Q: What does r2SCAN+rVV10 give for TiMo3Se2Te6 [P3m1] (-0.5% biaxial strain in the (0001) plane)?
A: The strain normal to the (0001) plane is 0.264 %.

Task: estimate the PBEsol result for CdZnS2 [P3m1] (-2% biaxial strain in the (0001) plane).
Answer: strain normal to the (0001) plane 1.479 %

Q: What does HSE06+D3 give for As2S2Se [R-3m, no. 166] ((0001)-plane biaxial strain: -0.75%)?
A: The strain normal to the (0001) plane is 0.620 %.

Task: estimate the PBEsol result for nickel cobalt germanide (NiCo6Ge) [P-6m2, no. 187] ((0001)-plane biaxial strain: +0.75%).
Answer: strain normal to the (0001) plane -0.501 %

Task: estimate the PBEsol result for neodymium aluminum silicide (NdAlSi2) [P-3m1, no. 164] ((0001)-plane biaxial strain: +1.6%).
Answer: strain normal to the (0001) plane -1.257 %

Q: What does r2SCAN+rVV10 give for niobium tin platinum telluride (NbSnPtTe6) [R3, no. 146] ((0001)-plane biaxial strain: -2%)?
A: The strain normal to the (0001) plane is 2.814 %.

Q: What does r2SCAN+rVV10 give for ScGe2SbTe5 [P3m1, no. 156] ((0001)-plane biaxial strain: -1%)?
A: The strain normal to the (0001) plane is 0.722 %.

Task: estimate the r2SCAN result for strontium lanthanum zinc silicide (SrLaZn2Si2) [P-3m1, no. 164] ((0001)-plane biaxial strain: +2.25%).
Answer: strain normal to the (0001) plane -1.548 %

Q: What does HSE06 give for hexagonal Na2CO3 ((0001)-plane biaxial strain: -1%)?
A: The strain normal to the (0001) plane is 1.054 %.

Q: What does r2SCAN give for titanium cobalt platinum silicide (Ti3CoPt2Si3) [P3m1, no. 156] ((0001)-plane biaxial strain: -2%)?
A: The strain normal to the (0001) plane is 2.132 %.

Task: estimate the r2SCAN result for Fe6BSi2 [P-62m, no. 189] ((0001)-plane biaxial strain: +1.5%).
Answer: strain normal to the (0001) plane -1.716 %

Q: What does r2SCAN give for platinum zinc germanide (PtZn2Ge) [P63/mmc, no. 194] ((0001)-plane biaxial strain: -1.5%)?
A: The strain normal to the (0001) plane is 0.708 %.